{"compound": "Mn2SiO4", "space_group": "Fd-3m", "method": "PBEsol", "remark": "not the ground state", "density [g/cm3]": 4.628, "mean NN distance [Å]": 1.811, "unit cell dimension a [Å]": 8.338, "average distance from the Mn site to its 6 nearest neighbors [Å]": 2.166, "lab value": "Mn2SiO4 (tephroite, Pnma): density 4.043 g/cm³"}
{"compound": "anatase TiO2", "space_group": "I41/amd", "method": "PBEsol", "density [g/cm3]": 3.896, "mean NN distance [Å]": 1.930, "unit cell dimension a [Å]": 3.773, "length of lattice vector c [Å]": 9.565, "minimum distance from Ti to any other atom [Å]": 1.930, "lab value": "density 3.9 g/cm³ (anatase, specific gravity), a = 3.784, c = 9.507 Å (anatase)"}
{"compound": "delta-Ni2Al3", "method": "PBE", "density [g/cm3]": 4.745, "mean NN distance [Å]": 2.446, "unit cell dimension a [Å]": 4.039, "length of lattice vector c [Å]": 4.914, "average Al-site bond length (first coordination sphere) [Å]": 2.629, "lab value": "density 4.787 g/cm³ (X-ray), a = 4.028, c = 4.891 Å (hexagonal)"}
{"compound": "Rh6AgNi", "space_group": "P-6m2", "method": "PBEsol", "density [g/cm3]": 11.94, "mean NN distance [Å]": 2.653, "unit cell dimension a [Å]": 5.378, "length of lattice vector c [Å]": 4.354, "average distance from the Rh site to its 12 nearest neighbors [Å]": 2.682}
{"compound": "AuInTe2", "space_group": "P3m1", "method": "PBEsol", "density [g/cm3]": 7.191, "mean NN distance [Å]": 2.744, "unit cell dimension a [Å]": 4.538, "length of lattice vector c [Å]": 7.342, "average distance from the In site to its 4 nearest neighbors [Å]": 2.863}
{"compound": "Sn2CSiO8", "space_group": "Cmmm", "method": "PBEsol", "density [g/cm3]": 5.114, "mean NN distance [Å]": 1.662, "unit cell dimension a [Å]": 6.281, "length of lattice vector b [Å]": 7.219, "length of lattice vector c [Å]": 5.808, "average distance from the C site to its 6 nearest neighbors [Å]": 2.028}
{"compound": "CaTiO3", "space_group": "R3m", "method": "r2SCAN", "density [g/cm3]": 3.902, "mean NN distance [Å]": 1.982, "unit cell dimension a [Å]": 5.443, "length of lattice vector c [Å]": 6.763, "minimum distance from Ti to any other atom [Å]": 1.860, "lab value": "CaTiO3 (perovskite, Pnma): density 4.03 g/cm³ (293 K)"}
{"compound": "cubic AlN", "space_group": "F-43m", "method": "PBEsol", "density [g/cm3]": 3.245, "mean NN distance [Å]": 1.896, "unit cell dimension a [Å]": 4.378, "minimum distance from Al to any other atom [Å]": 1.896, "lab value": "a = 4.38 Å (zincblende, metastable polytype); AlN (P63mc): density 3.3 g/cm³ (ceramic, AlN > 97%)"}
{"compound": "TaC", "space_group": "P63mc", "method": "PBEsol", "density [g/cm3]": 11.64, "mean NN distance [Å]": 2.069, "unit cell dimension a [Å]": 3.402, "length of lattice vector c [Å]": 21.96, "average distance from the Ta site to its 4 nearest neighbors [Å]": 2.076, "lab value": "TaC (cubic, Fm-3m): density 14.4 g/cm³ (theoretical)"}
{"compound": "2H-WSSe", "space_group": "P63mc", "method": "PBE+D3(BJ)", "density [g/cm3]": 8.814, "mean NN distance [Å]": 2.452, "unit cell dimension a [Å]": 3.214, "length of lattice vector c [Å]": 12.42, "average distance from the W site to its 6 nearest neighbors [Å]": 2.471}
{"compound": "CoCu", "space_group": "Imma", "method": "PBEsol", "density [g/cm3]": 9.353, "mean NN distance [Å]": 2.478, "unit cell dimension a [Å]": 4.992, "length of lattice vector b [Å]": 6.930, "length of lattice vector c [Å]": 5.028}
{"compound": "PbCuPF", "space_group": "P4/mmm", "method": "r2SCAN", "density [g/cm3]": 7.063, "mean NN distance [Å]": 2.292, "unit cell dimension a [Å]": 4.056, "length of lattice vector c [Å]": 4.584, "average distance from the Pb site to its 2 nearest neighbors [Å]": 2.292}
{"compound": "ordered Hf0.5Zr0.5GeO4", "space_group": "P-4m2", "method": "PBE", "density [g/cm3]": 6.870, "mean NN distance [Å]": 1.958, "unit cell dimension a [Å]": 3.460, "length of lattice vector c [Å]": 10.96, "average distance from the Ge site to its 4 nearest neighbors [Å]": 1.931}
{"compound": "HfSSe", "space_group": "P3m1", "method": "PBE+D3(BJ)", "density [g/cm3]": 7.004, "mean NN distance [Å]": 2.579, "unit cell dimension a [Å]": 3.657, "length of lattice vector c [Å]": 5.926, "average distance from the Hf site to its 6 nearest neighbors [Å]": 2.601}
{"compound": "PbSi2N4", "space_group": "Imma", "method": "PBEsol", "density [g/cm3]": 7.207, "mean NN distance [Å]": 1.885, "unit cell dimension a [Å]": 5.943, "length of lattice vector b [Å]": 5.951, "length of lattice vector c [Å]": 8.323, "average distance from the Pb site to its 6 nearest neighbors [Å]": 2.192}
{"compound": "EuPb3", "space_group": "P4/mmm", "method": "PBEsol", "density [g/cm3]": 11.24, "average distance from the Pb site to its 12 nearest neighbors [Å]": 3.432}
{"compound": "MgCAg3", "space_group": "Pm-3m", "method": "PBEsol", "density [g/cm3]": 7.617, "mean NN distance [Å]": 2.318, "unit cell dimension a [Å]": 4.281, "average distance from the Ag site to its 2 nearest neighbors [Å]": 2.141}
{"compound": "Al2B4N5As", "space_group": "Amm2", "method": "PBE+D3(BJ)", "density [g/cm3]": 2.617, "mean NN distance [Å]": 1.495, "unit cell dimension a [Å]": 6.325, "length of lattice vector b [Å]": 8.110, "length of lattice vector c [Å]": 5.992, "average distance from the As site to its 3 nearest neighbors [Å]": 2.200}
{"compound": "In2GaSbN4", "space_group": "P3m1", "method": "PBEsol", "density [g/cm3]": 6.551, "mean NN distance [Å]": 2.094, "unit cell dimension a [Å]": 3.445, "length of lattice vector c [Å]": 11.77, "average distance from the Sb site to its 4 nearest neighbors [Å]": 2.286}
{"compound": "La3CoBr3", "space_group": "Pm-3m", "method": "PBE", "density [g/cm3]": 5.393, "mean NN distance [Å]": 3.020, "unit cell dimension a [Å]": 6.039, "average distance from the Co site to its 6 nearest neighbors [Å]": 3.020}
{"compound": "Ti3Co3SnSi2", "space_group": "P-62m", "method": "r2SCAN", "density [g/cm3]": 6.551, "mean NN distance [Å]": 2.390, "unit cell dimension a [Å]": 6.083, "length of lattice vector c [Å]": 3.918, "average distance from the Sn site to its 9 nearest neighbors [Å]": 2.640}
{"compound": "AlB5As6", "space_group": "Amm2", "method": "PBE+D3(BJ)", "density [g/cm3]": 3.961, "mean NN distance [Å]": 1.979, "unit cell dimension a [Å]": 7.031, "length of lattice vector b [Å]": 3.452, "length of lattice vector c [Å]": 18.33, "average As-site bond length (first coordination sphere) [Å]": 1.977}
{"compound": "SnO2", "space_group": "P6_222", "method": "PBEsol", "density [g/cm3]": 3.680, "mean NN distance [Å]": 1.934, "unit cell dimension a [Å]": 5.980, "length of lattice vector c [Å]": 6.588, "average distance from the Sn site to its 4 nearest neighbors [Å]": 1.934, "lab value": "SnO2 (P42/mnm): density 6.95 g/cm³ (298 K)"}
{"compound": "Sn4ZrSe10", "space_group": "P-3m1", "method": "PBE+D3(BJ)", "density [g/cm3]": 5.913, "mean NN distance [Å]": 2.720, "unit cell dimension a [Å]": 3.819, "average distance from the Sn site to its 6 nearest neighbors [Å]": 2.725}
{"compound": "ordered SrZr0.5Ti0.5O3", "space_group": "I4/m", "method": "PBEsol", "density [g/cm3]": 5.340, "mean NN distance [Å]": 2.099, "unit cell dimension a [Å]": 5.619, "length of lattice vector c [Å]": 8.085, "average distance from the Zr site to its 6 nearest neighbors [Å]": 2.078}
{"compound": "BaBi2", "space_group": "P6/mmm", "method": "PBE", "density [g/cm3]": 7.696, "mean NN distance [Å]": 3.394, "unit cell dimension a [Å]": 5.427, "length of lattice vector c [Å]": 4.698, "average distance from the Bi site to its 3 nearest neighbors [Å]": 3.133}
{"compound": "ordered Mo0.5W0.5Se3", "space_group": "P4mm", "method": "PBEsol", "density [g/cm3]": 4.744, "mean NN distance [Å]": 2.335, "unit cell dimension a [Å]": 6.617, "length of lattice vector c [Å]": 6.025, "average Se-site bond length (first coordination sphere) [Å]": 2.390}
{"compound": "ordered In0.75Ga0.25As", "space_group": "R3m", "method": "r2SCAN", "density [g/cm3]": 5.472, "mean NN distance [Å]": 2.571, "unit cell dimension a [Å]": 4.244, "length of lattice vector c [Å]": 41.67, "average distance from the As site to its 4 nearest neighbors [Å]": 2.602}
{"compound": "MgTiO3", "space_group": "C2/c", "method": "PBEsol", "density [g/cm3]": 3.493, "mean NN distance [Å]": 1.853, "unit cell dimension a [Å]": 9.674, "length of lattice vector b [Å]": 9.022, "length of lattice vector c [Å]": 5.339, "∠(a, c) of the conventional cell [degrees]": 101.2, "lab value": "MgTiO3 (R-3): density 3.85 g/cm³"}
{"compound": "CoNi3Ge8", "space_group": "P4/mmm", "method": "LDA", "density [g/cm3]": 7.719, "mean NN distance [Å]": 2.416, "unit cell dimension a [Å]": 3.946, "length of lattice vector c [Å]": 11.28, "average Ge-site bond length (first coordination sphere) [Å]": 2.582}
{"compound": "Cu2RhPt", "space_group": "P3m1", "method": "PBEsol", "density [g/cm3]": 13.40, "mean NN distance [Å]": 2.594, "unit cell dimension a [Å]": 2.661, "length of lattice vector c [Å]": 17.19, "average distance from the Cu site to its 12 nearest neighbors [Å]": 2.619}
{"compound": "HfCo2", "space_group": "Fd-3m", "method": "PBEsol", "density [g/cm3]": 12.75, "mean NN distance [Å]": 2.527, "unit cell dimension a [Å]": 6.759, "average distance from the Co site to its 6 nearest neighbors [Å]": 2.390, "lab value": "a = 6.918 Å (C15 Cu2Mg type)"}